- diamond cubic Si, Zr in an interstitial position (Zr_i), charge +1, spin 3/2, about Td symmetry, nucleus: Si with 4 Si at 2.35 to 2.36 Å, 8.06 Å from the atom with the most spin, mean of 24 alike: r2SCAN on HSE06 geometries net unpaired spin inside the atomic Voronoi polyhedron 0.005 electrons